First-principles data

We ran scalar-relativistic ωB97M-V on a single gas-phase pair of neutral Sb and Te atoms (lowest potential curve found, separated-atom asymptote set to zero) (remark: not checked against measurements) and found that its interaction energy at a separation of 0.35 Å is 9642.2 eV, its interaction energy at a separation of 0.4 Å is 6754.9 eV, its interaction energy at a separation of 0.45 Å is 4900.2 eV, its interaction energy at a separation of 0.5 Å is 3631.1 eV, its interaction energy at a separation of 0.6 Å is 2054.7 eV and its interaction energy at a separation of 0.7 Å is 1210.5 eV.

We ran scalar-relativistic LDA on a single gas-phase pair of neutral Hf and W atoms (lowest potential curve found, separated-atom asymptote set to zero) (remark: not checked against measurements) and found that its interaction energy at a separation of 0.4 Å is 10102.7 eV, its interaction energy at a separation of 0.45 Å is 7037.1 eV, its interaction energy at a separation of 0.5 Å is 4948.0 eV, its interaction energy at a separation of 0.6 Å is 2509.9 eV, its interaction energy at a separation of 0.7 Å is 1338.4 eV and its interaction energy at a separation of 0.8 Å is 749.3 eV.

When a single gas-phase pair of neutral Na and Al atoms (lowest potential curve found, separated-atom asymptote set to zero) is calculated with scalar-relativistic MP2 (remark: not checked against measurements), the interaction energy at a separation of 2.4 Å is 0.018 eV and the interaction energy at a separation of 2.6 Å is -0.294 eV.

We ran scalar-relativistic MP2 on a single gas-phase pair of neutral Na and Hf atoms (lowest potential curve found, separated-atom asymptote set to zero) (remark: not checked against measurements; lacks spin-orbit coupling, which matters here) and found that its interaction energy at a separation of 0.9 Å is 137.5 eV, its interaction energy at a separation of 1 Å is 91.02 eV, its interaction energy at a separation of 1.1 Å is 61.18 eV, its interaction energy at a separation of 1.2 Å is 41.55 eV, its interaction energy at a separation of 1.3 Å is 28.36 eV and its interaction energy at a separation of 1.4 Å is 19.30 eV.

When a single gas-phase pair of neutral Sn and Xe atoms (lowest potential curve found, separated-atom asymptote set to zero) is calculated with scalar-relativistic MP2 (remark: not checked against measurements), the interaction energy at a separation of 0.8 Å is 779.3 eV, the interaction energy at a separation of 0.9 Å is 497.4 eV, the interaction energy at a separation of 1 Å is 318.6 eV, the interaction energy at a separation of 1.1 Å is 207.9 eV, the interaction energy at a separation of 1.2 Å is 139.2 eV and the interaction energy at a separation of 1.3 Å is 95.42 eV.

When an isolated pair of neutral Cr and Xe atoms (lowest electronic state found, relative to the separate atoms) is calculated with scalar-relativistic r2SCAN (remark: not checked against measurements), the interaction energy at a separation of 2.2 Å is 1.980 eV, the interaction energy at a separation of 2.4 Å is 0.907 eV, the interaction energy at a separation of 2.6 Å is 0.411 eV, the interaction energy at a separation of 2.8 Å is 0.180 eV, the interaction energy at a separation of 3 Å is 0.072 eV and the interaction energy at a separation of 3.25 Å is 0.011 eV.

We ran scalar-relativistic ωB97M-V on a single gas-phase pair of neutral Os and Au atoms (lowest potential curve found, separated-atom asymptote set to zero) (remark: not checked against measurements) and found that its interaction energy at a separation of 0.45 Å is 7872.0 eV, its interaction energy at a separation of 0.5 Å is 5483.6 eV, its interaction energy at a separation of 0.6 Å is 2809.9 eV, its interaction energy at a separation of 0.7 Å is 1555.5 eV, its interaction energy at a separation of 0.8 Å is 897.7 eV and its interaction energy at a separation of 0.9 Å is 533.2 eV.

We ran scalar-relativistic Hartree-Fock on a single gas-phase pair of neutral Be and Xe atoms (lowest potential curve found, separated-atom asymptote set to zero) (remark: not checked against measurements) and found that its interaction energy at a separation of 0.4 Å is 901.2 eV, its interaction energy at a separation of 0.45 Å is 676.2 eV, its interaction energy at a separation of 0.5 Å is 516.8 eV, its interaction energy at a separation of 0.6 Å is 310.8 eV, its interaction energy at a separation of 0.7 Å is 194.4 eV and its interaction energy at a separation of 0.8 Å is 127.6 eV.

We ran scalar-relativistic CCSD(T) on a single gas-phase pair of neutral He and Rb atoms (lowest potential curve found, separated-atom asymptote set to zero) (remark: not checked against measurements) and found that its interaction energy at a separation of 0.3 Å is 657.3 eV, its interaction energy at a separation of 0.35 Å is 475.1 eV, its interaction energy at a separation of 0.4 Å is 354.4 eV, its interaction energy at a separation of 0.45 Å is 267.9 eV, its interaction energy at a separation of 0.5 Å is 204.2 eV and its interaction energy at a separation of 0.6 Å is 122.1 eV.

We ran scalar-relativistic Hartree-Fock on a single gas-phase pair of neutral Ti and La atoms (lowest potential curve found, separated-atom asymptote set to zero) (remark: not checked against measurements) and found that its interaction energy at a separation of 0.7 Å is 634.5 eV, its interaction energy at a separation of 0.8 Å is 403.2 eV, its interaction energy at a separation of 0.9 Å is 267.3 eV, its interaction energy at a separation of 1 Å is 174.1 eV, its interaction energy at a separation of 1.1 Å is 114.4 eV and its interaction energy at a separation of 1.2 Å is 77.42 eV.

We ran scalar-relativistic PBE0 on a single gas-phase pair of neutral C and Mg atoms (lowest potential curve found, separated-atom asymptote set to zero) (remark: not checked against measurements) and found that its interaction energy at a separation of 0.3 Å is 806.9 eV, its interaction energy at a separation of 0.35 Å is 569.7 eV, its interaction energy at a separation of 0.4 Å is 408.2 eV, its interaction energy at a separation of 0.45 Å is 296.8 eV, its interaction energy at a separation of 0.5 Å is 219.1 eV and its interaction energy at a separation of 0.6 Å is 125.2 eV.

We ran scalar-relativistic ωB97M-V on an isolated pair of neutral Na and Cs atoms (lowest electronic state found, relative to the separate atoms) (remark: not checked against measurements) and found that its interaction energy at a separation of 1.2 Å is 52.94 eV, its interaction energy at a separation of 1.3 Å is 38.32 eV, its interaction energy at a separation of 1.4 Å is 28.01 eV, its interaction energy at a separation of 1.5 Å is 20.48 eV, its interaction energy at a separation of 1.6 Å is 14.92 eV and its interaction energy at a separation of 1.8 Å is 7.864 eV.

When a pair of neutral Cu atoms in vacuum (lowest potential curve found, separated-atom asymptote set to zero) is calculated with scalar-relativistic MP2 (remark: not checked against measurements), the interaction energy at a separation of 0.9 Å is 147.4 eV, the interaction energy at a separation of 1 Å is 89.59 eV, the interaction energy at a separation of 1.1 Å is 55.31 eV, the interaction energy at a separation of 1.4 Å is 11.28 eV, the interaction energy at a separation of 1.5 Å is 5.987 eV and the interaction energy at a separation of 1.6 Å is 2.653 eV.

We ran scalar-relativistic Hartree-Fock on a single gas-phase pair of neutral K and Hf atoms (lowest potential curve found, separated-atom asymptote set to zero) (remark: not checked against measurements; lacks spin-orbit coupling, which matters here) and found that its interaction energy at a separation of 2.8 Å is 0.780 eV and its interaction energy at a separation of 3 Å is 0.525 eV.

When a single gas-phase pair of neutral C and Ag atoms (lowest potential curve found, separated-atom asymptote set to zero) is calculated with scalar-relativistic ωB97M-V (remark: not checked against measurements), the interaction energy at a separation of 0.45 Å is 796.1 eV, the interaction energy at a separation of 0.5 Å is 596.2 eV, the interaction energy at a separation of 0.6 Å is 336.3 eV, the interaction energy at a separation of 0.7 Å is 188.0 eV, the interaction energy at a separation of 0.8 Å is 107.2 eV and the interaction energy at a separation of 0.9 Å is 62.78 eV.

When a single gas-phase pair of neutral N and Ir atoms (lowest potential curve found, separated-atom asymptote set to zero) is calculated with scalar-relativistic CCSD(T) (remark: not checked against measurements), the interaction energy at a separation of 0.6 Å is 445.0 eV and the interaction energy at a separation of 0.7 Å is 244.6 eV.

We ran scalar-relativistic LDA on an isolated pair of neutral Ge and In atoms (lowest electronic state found, relative to the separate atoms) (remark: not checked against measurements) and found that its interaction energy at a separation of 1.4 Å is 26.39 eV, its interaction energy at a separation of 1.5 Å is 16.41 eV, its interaction energy at a separation of 1.6 Å is 9.865 eV, its interaction energy at a separation of 1.8 Å is 2.657 eV, its interaction energy at a separation of 2 Å is -0.457 eV and its interaction energy at a separation of 2.2 Å is -1.959 eV.

We ran scalar-relativistic ωB97M-V on a single gas-phase pair of neutral Be and Ir atoms (lowest potential curve found, separated-atom asymptote set to zero) (remark: not checked against measurements; lacks spin-orbit coupling, which matters here) and found that its interaction energy at a separation of 1.3 Å is 6.421 eV, its interaction energy at a separation of 1.4 Å is 2.609 eV, its interaction energy at a separation of 1.5 Å is 0.225 eV and its interaction energy at a separation of 1.6 Å is -1.210 eV.

We ran scalar-relativistic PBE0 on a single gas-phase pair of neutral Sc and Hg atoms (lowest potential curve found, separated-atom asymptote set to zero) (remark: not checked against measurements) and found that its interaction energy at a separation of 2.2 Å is 1.795 eV, its interaction energy at a separation of 2.4 Å is 0.828 eV, its interaction energy at a separation of 2.6 Å is 0.318 eV and its interaction energy at a separation of 2.8 Å is 0.040 eV.

We ran scalar-relativistic r2SCAN on an isolated pair of neutral Ni and Ba atoms (lowest electronic state found, relative to the separate atoms) (remark: not checked against measurements) and found that its interaction energy at a separation of 0.7 Å is 707.1 eV, its interaction energy at a separation of 0.8 Å is 418.5 eV, its interaction energy at a separation of 0.9 Å is 246.9 eV, its interaction energy at a separation of 1 Å is 147.0 eV, its interaction energy at a separation of 1.1 Å is 88.77 eV and its interaction energy at a separation of 1.2 Å is 54.10 eV.

When a single gas-phase pair of neutral Ta and Os atoms (lowest potential curve found, separated-atom asymptote set to zero) is calculated with scalar-relativistic LDA (remark: not checked against measurements), the interaction energy at a separation of 1 Å is 264.3 eV.

When a single gas-phase pair of neutral Ag and Pt atoms (lowest potential curve found, separated-atom asymptote set to zero) is calculated with scalar-relativistic r2SCAN (remark: not checked against measurements; lacks spin-orbit coupling, which matters here), the interaction energy at a separation of 1.1 Å is 177.7 eV, the interaction energy at a separation of 1.2 Å is 114.5 eV, the interaction energy at a separation of 1.3 Å is 73.42 eV, the interaction energy at a separation of 1.4 Å is 46.62 eV, the interaction energy at a separation of 1.5 Å is 29.23 eV and the interaction energy at a separation of 1.6 Å is 17.89 eV.

When an isolated pair of neutral Si and In atoms (lowest electronic state found, relative to the separate atoms) is calculated with scalar-relativistic Hartree-Fock (remark: not checked against measurements), the interaction energy at a separation of 0.6 Å is 750.6 eV, the interaction energy at a separation of 0.7 Å is 466.1 eV, the interaction energy at a separation of 0.8 Å is 289.2 eV, the interaction energy at a separation of 0.9 Å is 177.7 eV, the interaction energy at a separation of 1 Å is 111.7 eV and the interaction energy at a separation of 1.1 Å is 72.36 eV.

When a single gas-phase pair of neutral Mn and Zn atoms (lowest potential curve found, separated-atom asymptote set to zero) is calculated with scalar-relativistic LDA (remark: not checked against measurements), the interaction energy at a separation of 2 Å is 0.816 eV, the interaction energy at a separation of 2.2 Å is 0.178 eV, the interaction energy at a separation of 2.4 Å is -0.182 eV, the interaction energy at a separation of 2.6 Å is -0.317 eV and the interaction energy at a separation of 2.8 Å is -0.345 eV.

When a single gas-phase pair of neutral P and K atoms (lowest potential curve found, separated-atom asymptote set to zero) is calculated with scalar-relativistic Hartree-Fock (remark: not checked against measurements), the interaction energy at a separation of 1 Å is 87.76 eV, the interaction energy at a separation of 1.1 Å is 57.76 eV, the interaction energy at a separation of 1.2 Å is 38.46 eV, the interaction energy at a separation of 1.3 Å is 26.18 eV, the interaction energy at a separation of 1.4 Å is 18.34 eV and the interaction energy at a separation of 1.5 Å is 13.27 eV.

We ran scalar-relativistic r2SCAN on an isolated pair of neutral Sr and W atoms (lowest electronic state found, relative to the separate atoms) (remark: not checked against measurements) and found that its interaction energy at a separation of 0.35 Å is 9518.3 eV, its interaction energy at a separation of 0.4 Å is 6531.8 eV, its interaction energy at a separation of 0.45 Å is 4603.6 eV, its interaction energy at a separation of 0.5 Å is 3273.0 eV, its interaction energy at a separation of 0.6 Å is 1714.8 eV and its interaction energy at a separation of 0.7 Å is 974.1 eV.

When a single gas-phase pair of neutral S and Cr atoms (lowest potential curve found, separated-atom asymptote set to zero) is calculated with scalar-relativistic CCSD(T) (remark: not checked against measurements), the interaction energy at a separation of 1.1 Å is 40.82 eV, the interaction energy at a separation of 1.2 Å is 25.62 eV, the interaction energy at a separation of 1.3 Å is 15.23 eV, the interaction energy at a separation of 1.4 Å is 8.481 eV, the interaction energy at a separation of 1.5 Å is 3.987 eV and the interaction energy at a separation of 1.6 Å is 1.128 eV.

We ran scalar-relativistic Hartree-Fock on a single gas-phase pair of neutral Be and W atoms (lowest potential curve found, separated-atom asymptote set to zero) (remark: not checked against measurements; lacks spin-orbit coupling, which matters here) and found that its interaction energy at a separation of 1.3 Å is 12.91 eV, its interaction energy at a separation of 1.4 Å is 9.395 eV, its interaction energy at a separation of 1.5 Å is 6.983 eV, its interaction energy at a separation of 1.6 Å is 5.053 eV, its interaction energy at a separation of 1.8 Å is 2.173 eV and its interaction energy at a separation of 2 Å is 0.640 eV.

When a single gas-phase pair of neutral H and Ni atoms (lowest potential curve found, separated-atom asymptote set to zero) is calculated with scalar-relativistic MP2 (remark: not checked against measurements), the interaction energy at a separation of 0.05 Å is 5569.5 eV, the interaction energy at a separation of 0.07 Å is 3513.3 eV, the interaction energy at a separation of 0.1 Å is 2072.9 eV, the interaction energy at a separation of 0.125 Å is 1458.5 eV, the interaction energy at a separation of 0.15 Å is 1077.1 eV and the interaction energy at a separation of 0.2 Å is 635.8 eV.

When a single gas-phase pair of neutral Be and Au atoms (lowest potential curve found, separated-atom asymptote set to zero) is calculated with scalar-relativistic r2SCAN (remark: not checked against measurements), the interaction energy at a separation of 0.45 Å is 701.3 eV, the interaction energy at a separation of 0.5 Å is 514.9 eV, the interaction energy at a separation of 0.6 Å is 294.2 eV, the interaction energy at a separation of 0.7 Å is 176.6 eV, the interaction energy at a separation of 0.8 Å is 108.3 eV and the interaction energy at a separation of 0.9 Å is 65.90 eV.

We ran scalar-relativistic r2SCAN on a single gas-phase pair of neutral Ne and Zn atoms (lowest potential curve found, separated-atom asymptote set to zero) (remark: not checked against measurements) and found that its interaction energy at a separation of 1 Å is 47.82 eV, its interaction energy at a separation of 1.1 Å is 29.18 eV, its interaction energy at a separation of 1.2 Å is 18.07 eV, its interaction energy at a separation of 1.3 Å is 11.43 eV, its interaction energy at a separation of 1.4 Å is 7.411 eV and its interaction energy at a separation of 1.5 Å is 4.936 eV.

We ran scalar-relativistic ωB97M-V on a single gas-phase pair of neutral Cu and Sn atoms (lowest potential curve found, separated-atom asymptote set to zero) (remark: not checked against measurements) and found that its interaction energy at a separation of 1.3 Å is 39.36 eV, its interaction energy at a separation of 1.4 Å is 24.67 eV, its interaction energy at a separation of 1.5 Å is 15.33 eV, its interaction energy at a separation of 1.6 Å is 9.205 eV, its interaction energy at a separation of 1.8 Å is 2.395 eV and its interaction energy at a separation of 2 Å is -0.500 eV.